First-principles data

| crystal | case | theory | remark | result |
|---|---|---|---|---|
| amorphous multicomponent oxide with In, Ga and Zn cations in a mole ratio of 5:1:6 | Zn atom (bonded to 4 O at 1.88 to 2.07 Å), pristine, quenched model 4 | r2SCAN | such values missed their lab check; a learned potential made the glass | ⁶⁷Zn C_Q -26.0 MHz; quadrupole asymmetry parameter η 0.66 |
| amorphous multicomponent oxide with In, Ga and Zn cations in a mole ratio of 2:1:3 | Zn atom (bonded to 5 O at 1.97 to 2.48 Å), pristine, quenched model 2 | r2SCAN | such values missed their lab check; a learned potential made the glass | ⁶⁷Zn C_Q 16.1 MHz; quadrupole asymmetry parameter η 0.32 |
| amorphous InGaZnO$_4$ quenched at 270 K/ps | Zn atom (bonded to 4 O; 3.76 Å from the defect) at interstitial H (charge -1; as H on metal; nearest metals Zn at 1.6 Å, Ga at 2.4 Å, Ga at 2.6 Å, Zn at 3.3 Å and Zn at 3.4 Å) | LAK on r2SCAN geometries | such values missed their lab check; a learned potential made the glass; usually not the lowest form at this charge; includes a lasting rearrangement of the glass | ⁶⁷Zn C_Q -25.5 MHz |
| amorphous multicomponent oxide with In, Ga and Zn cations in a mole ratio of 1:3:2 | Zn atom (neighbours O at 1.92, 1.96 and 1.98 Å; H at 1.76 Å; nearest metal Ga at 2.96 Å; 1.76 Å from the defect) at interstitial H (charge -1; as H on metal; nearest metals Zn at 1.8 Å, In at 1.8 Å, Ga at 2.6 Å, Zn at 2.9 Å and Zn at 3.0 Å) | LAK on r2SCAN geometries | such values missed their lab check; a learned potential made the glass; usually not the lowest form at this charge | ⁶⁷Zn C_Q 29.4 MHz; quadrupole asymmetry parameter η 0.57 |
| amorphous multicomponent oxide with In, Ga and Zn cations in a mole ratio of 5:1:3 | Zn atom (bonded to 3 O; to 4 O without the defect; 3.40 Å from the defect) at interstitial H (charge -1; as a hydroxyl; nearest metals In at 2.5 Å, In at 2.6 Å, In at 2.6 Å, In at 2.7 Å and Zn at 3.4 Å) | HSE06 on r2SCAN geometries | such values missed their lab check; a learned potential made the glass; it may ionize in a larger cell; metals trap two of the electrons, and in HSE06 such forms are almost never as stable as charge +1; includes a lasting rearrangement of the glass | ⁶⁷Zn C_Q -16.1 MHz |
| amorphous In-Ga-Zn oxide (In:Ga:Zn = 2:1:1) | Zn atom (bonded to 4 O at 1.94 to 2.11 Å), defect-free, quenched sample 1 | r2SCAN with semicore states | such values missed their lab check; a learned potential made the glass | ⁶⁷Zn C_Q 33.3 MHz |
| amorphous In-Ga-Zn oxide (In:Ga:Zn = 1:2:1) | Zn atom (bonded to 4 O; 3.92 Å from the defect) at an O vacancy (charge +2; the missing O was bonded to 1 In and 2 Ga; nearest metals Ga at 2.1 Å, In at 2.4 Å, Ga at 2.5 Å, Ga at 3.2 Å and Ga at 3.4 Å) | HSE06 on r2SCAN geometries | such values missed their lab check; a learned potential made the glass | ⁶⁷Zn C_Q -26.9 MHz |
| amorphous multicomponent oxide with In, Ga and Zn cations in a mole ratio of 10:1:1 | Zn atom (bonded to 5 O at 2.02 to 2.25 Å), pristine, quenched model 3 | r2SCAN with semicore states | such values missed their lab check; a learned potential made the glass | ⁶⁷Zn C_Q 13.3 MHz |
| amorphous In-Ga-Zn oxide (In:Ga:Zn = 3:1:2) | Zn atom (bonded to 3 O at 1.86 to 2.18 Å), defect-free, quenched sample 3 | r2SCAN with semicore states | such values missed their lab check; a learned potential made the glass | ⁶⁷Zn C_Q -47.5 MHz |
| amorphous multicomponent oxide with In, Ga and Zn cations in a mole ratio of 1:1:4 | Zn atom (bonded to 4 O; 3.14 Å from the defect) at interstitial H (charge -1; as H on metal; nearest metals Zn at 1.7 Å, Zn at 1.8 Å, Zn at 2.4 Å, Zn at 2.6 Å and Zn at 2.6 Å) | HSE06 on r2SCAN geometries | such values missed their lab check; a learned potential made the glass; usually not the lowest form at this charge | ⁶⁷Zn C_Q -22.2 MHz |
| amorphous multicomponent oxide with In, Ga and Zn cations in a mole ratio of 3:2:1 | Zn atom (bonded to 4 O; 3.99 Å from the defect) at an O vacancy holding two H (charge 0; as two H on metals; the missing O was bonded to 2 In and 1 Zn; nearest metals In at 2.0 Å, Zn at 2.3 Å, In at 2.4 Å, Ga at 2.8 Å and Ga at 3.4 Å) | HSE06 on r2SCAN geometries | such values missed their lab check; a learned potential made the glass | ⁶⁷Zn C_Q 25.9 MHz |
| amorphous indium-zinc oxide (1:1 In:Zn) | Zn atom (with a share of the trapped electrons; neighbours O at 2.01, 2.03 and 2.04 Å; nearest metal Zn at 2.71 Å; 4.76 Å from the defect) at interstitial H (charge -1; as a hydroxyl; nearest metals In at 2.6 Å, In at 2.7 Å, In at 2.7 Å, Zn at 2.9 Å and Zn at 3.1 Å) | HSE06 on r2SCAN geometries | such values missed their lab check; a learned potential made the glass; metals trap two of the electrons, and in HSE06 such forms are almost never as stable as charge +1; includes a lasting rearrangement of the glass | ⁶⁷Zn C_Q -9.9 MHz; quadrupole asymmetry parameter η 0.59 |
| amorphous multicomponent oxide with In, Ga and Zn cations in a mole ratio of 4:2:3 | Zn atom (bonded to 4 O at 1.93 to 1.99 Å), pristine, quenched model 4 | LAK on r2SCAN geometries | such values missed their lab check; a learned potential made the glass | ⁶⁷Zn C_Q 20.2 MHz |
| amorphous gallium-zinc oxide (1:1 Ga:Zn) | Zn atom (bonded to 3 O; to 4 O without the defect; 2.77 Å from the defect) at an O vacancy (charge +2; the missing O was bonded to 2 Ga and 2 Zn; nearest metals Ga at 1.8 Å, Ga at 2.4 Å, Zn at 2.5 Å, Zn at 2.8 Å and Zn at 2.8 Å) | HSE06 on r2SCAN geometries | such values missed their lab check; a learned potential made the glass; includes a lasting rearrangement of the glass | ⁶⁷Zn C_Q 53.0 MHz |
| amorphous multicomponent oxide with In, Ga and Zn cations in a mole ratio of 3:1:1 | Zn atom (bonded to 4 O; 2.77 Å from the defect) at an O vacancy holding one H (charge -1; as H on metal; the missing O was bonded to 2 In and 2 Zn; nearest metals Ga at 1.6 Å, In at 1.6 Å, Zn at 2.1 Å, Ga at 3.2 Å and Zn at 3.4 Å) | HSE06 on r2SCAN geometries | such values missed their lab check; a learned potential made the glass; it may ionize in a larger cell; metals trap two of the electrons, and in HSE06 such forms are almost never as stable as charge +1 | ⁶⁷Zn C_Q 31.6 MHz |
| amorphous indium-zinc oxide (1:5 In:Zn) | Zn atom (bonded to 4 O; to 5 O without the defect; 3.23 Å from the defect) at interstitial H (charge -1; as a hydroxyl; nearest metals Zn at 2.4 Å, Zn at 2.5 Å, Zn at 2.5 Å, Zn at 2.5 Å and Zn at 2.6 Å) | LAK on r2SCAN geometries | such values missed their lab check; a learned potential made the glass; it may ionize in a larger cell; metals trap two of the electrons, and in HSE06 such forms are almost never as stable as charge +1 | ⁶⁷Zn C_Q 33.2 MHz |
| amorphous gallium-zinc oxide (1:2 Ga:Zn) | Zn atom (bonded to 4 O; 3.22 Å from the defect) at interstitial H (charge -1; as a hydroxyl; nearest metals Zn at 2.5 Å, Zn at 2.7 Å, Zn at 2.8 Å, Ga at 2.9 Å and Ga at 3.0 Å) | LAK on r2SCAN geometries | such values missed their lab check; a learned potential made the glass; it may ionize in a larger cell; metals trap two of the electrons, and in HSE06 such forms are almost never as stable as charge +1 | ⁶⁷Zn C_Q 18.0 MHz |
| amorphous indium-zinc oxide (1:3 In:Zn) | Zn atom (bonded to 4 O; to 5 O without the defect; 3.48 Å from the defect) at interstitial H (charge +1; as a hydroxyl; nearest metals Zn at 2.3 Å, In at 2.7 Å, Zn at 2.7 Å, Zn at 2.8 Å and In at 2.8 Å) | LAK on r2SCAN geometries | such values missed their lab check; a learned potential made the glass | ⁶⁷Zn C_Q 40.7 MHz |
| amorphous gallium-zinc oxide (1:5 Ga:Zn) | Zn atom (bonded to 4 O; 2.80 Å from the defect) at an O vacancy holding two H (charge +2; as one H on metal and a hydroxyl; the missing O was bonded to 2 Ga and 1 Zn; nearest metals Ga at 1.4 Å, Zn at 1.9 Å, Ga at 2.3 Å, Zn at 3.6 Å and Zn at 3.6 Å) | HSE06 on r2SCAN geometries | such values missed their lab check; a learned potential made the glass; includes a lasting rearrangement of the glass | ⁶⁷Zn C_Q -17.0 MHz |
| amorphous gallium-zinc oxide (2:1 Ga:Zn) | Zn atom (bonded to 4 O; 2.94 Å from the defect) at interstitial H (charge -1; as a hydroxyl; nearest metals Ga at 2.4 Å, Zn at 2.4 Å, Ga at 2.7 Å, Ga at 2.9 Å and Ga at 2.9 Å) | HSE06 on r2SCAN geometries | such values missed their lab check; a learned potential made the glass; metals trap two of the electrons, and in HSE06 such forms are almost never as stable as charge +1; includes a lasting rearrangement of the glass | ⁶⁷Zn C_Q 34.0 MHz |